When a Nb_Mn center in CuAu-I-type MnPt (substitution level 1/16) is calculated with HSE06 (remark: doubtful: the run may have ended in a false, metastable or unconverged electronic or spin state), the density of states within about 0.4 eV of the Fermi energy is 0.303 states/eV per atom.
We ran PBEsol on an Al_Ni^0 center (next to 8 Al) in Al5CuNi3Ir [P4mm] (cell size N_atoms = 40) and found that its density of states within about 0.4 eV of the Fermi energy is 0.286 states/eV per atom.
When In3AgTi12 [P4/mmm] is calculated with PBEsol, the density of states within about 0.4 eV of the Fermi energy is 1.316 states/eV per atom.
When a V_Te^0 center (next to 3 Ta) in TaHfS2Te2 [P3m1] (cell size N_atoms = 24) is calculated with rMS-RPBEl, the density of states within about 0.4 eV of the Fermi energy is 0.357 states/eV per atom.